Simulation summary

CaRu2Al2B (P4/mmm) | r²SCAN | V/N: 16.2 A^3/atom
Rh5Ge3 (Pbam), (120) surface | r²SCAN | E_surf: 1.58 J/m²
Ba2YMn3O8 (P4/mmm) | r²SCAN | G-modulus: 85 GPa | E: 215 GPa
Zr3ZnC (Pm-3m) | r²SCAN | magnetic moment per atom: 0.00 μB per atom
Tl2TeO3 (P21/c) | r²SCAN+rVV10 | formation energy: -1.02 eV/atom
Fe3Co (P4/mmm) | r²SCAN+rVV10 | E_surf for the lowest-energy termination of the most easily formed face: 2.97 J/m² | work function ϕ of the energetically favoured termination of the easiest-to-form crystal face: 4.99 eV
ScFeSi (Pnma) | r²SCAN+rVV10 | G-modulus: 66 GPa | E: 165 GPa
Fe5Ni7(3 1 2) surface (C2/m) | r²SCAN (remark: on (312)) | Ea(H2(g) dissociative adsorption, r2SCAN): 0 eV
Be2PbSiP4(1 0 1) surface (I-4) | r²SCAN (remark: may be polar) | E_surf: 0.93 J/m²
Pt5TlAs (P4/mmm) | GGA-PBEsol | V/N: 16.5 A^3/atom
Li2SnTeO6(1 0 0) surface (Pnn2) | HSE06, as a correction to r²SCAN+rVV10 | HSE06 ionization potential of the most stable surface: 9.17 eV | depth of the HSE06 conduction band minimum below the vacuum level: 4.62 eV
Ca12AgV7O32 (P1) | r²SCAN | incompressibility: 75 GPa
La4Zn3Bi8 (I-42m) | r²SCAN+rVV10 | V/N: 29.1 A^3/atom
CsYZnTe3(0 1 0) surface (Cmcm) | the study of adsorption in HSE06+D4 (starting from r²SCAN+rVV10's structures) (remark: at this coverage) | ΔE_ads of H (HSE06-D4): 1.72 eV
Fe3GaSi2 (P6/mmm) | r²SCAN | lowest E_f (antisite pair): 0.65 eV
AlRu2O6 (P321), neutral missing O atom (VO), O-rich | r²SCAN | E_f: 3.77 eV